r2SCAN run on BaPdCuSb₂ (P4/nmm), neutral Cu-on-Sb antisite defect (CuSb) (5-fold site), 30 atoms per supercell, pure elements as reference finished: E_f = 2.4 eV
HSE06 run on Ru4Ni (Immm), (010) surface, 5.5 Å film (remark: doubtful: it includes the strain energy of another functional's geometry) finished: surface energy γ = 3.3 J/m^2
N12 run on scheelite-type YVO4 (I41/a), (101) surface, 13.7 Å film finished: VBM depth below vacuum = 5.8 eV
HSE06 run on CrB4 (Pnnm), (001) surface, 5.7 Å film finished: computed bandgap energy = 0.0 eV
PBEsol run on MgCu₂SiS₂Se₂ (Fmm2) finished: heat of formation = -0.6 eV/atom
r2SCAN run on LaCu₄AsP₂ (P4/nmm), neutral As vacancy (VAs), 32 atoms per supercell finished: average nearest-neighbor outward relaxation at the defect site = -0.146 Å, maximum host-atom displacement = 0.192 Å
r2SCAN run on ReSeTe, Sb substituting for Se (site 1 of 2) in a sheet, 1 in 12 finished: computed largest energy gap near the Fermi level = 0.957 eV, computed HOMO-LUMO gap = 0.000 eV
PBEsol run on 4H-SiC (P6₃mc), Si-site Na (NaSi) (site 2 of 2), on 1 of 16 sublattice sites (remark: doubtful) finished: computed largest energy gap near the Fermi level = 0.665 eV [measured: undoped SiC (4H, P63mc): band gap 3.2 eV (300 K)]
PBEsol run on CuI₂Cl (P2₁/m) finished: bulk modulus K = 19 GPa
PBEsol run on TaNbO₅ (Pm), neutral O vacancy (VO) (next to 2 Nb), 28 atoms per supercell, pure elements as reference finished: E_f = 4.9 eV
HISS run on Hf₃S₄Se₂, Hf-site vanadium in a sheet, on 1 of 12 sublattice sites (remark: doubtful: the cell isn't fully relaxed) finished: computed largest energy gap near the Fermi level = 1.544 eV, computed HOMO-LUMO gap = 1.544 eV, total magnetization of the cell = 1 μB, highest spin magnetic moment among all atomic sites = 1.091 μB
r2SCAN+D3(BJ) run on Mo5S3Se7 (Cm), sheet, 1 layer (remark: doubtful) finished: conduction band minimum below the vacuum level = 4.1 eV
BEEF-vdW run on RhCo₆Pd (Amm2) finished: D(E) averaged from about 0.4 eV below to about 0.4 eV above EF = 0.896 states/eV per atom, degree of spin polarisation around EF = -47.98 %, highest spin magnetic moment among all atomic sites = 1.740 μB
r2SCAN run on Sc₄Au₃In (R3̄m), (112̄0) facet, 9.6 Å thick film finished: vacuum work function = 3.8 eV
HSE06 run on Sn₂NiF₆ (P3̄), (101̄0) facet, 10.1 Å thick film finished: highest spin magnetic moment among all atomic sites = 1.779 μB
r2SCAN run on Ti₃WGeSi₇ (P2), neutral Si vacancy (VSi) (site 5 of 7), 36 atoms per supercell finished: D(E) averaged from about 0.4 eV below to about 0.4 eV above EF = 0.353 states/eV per atom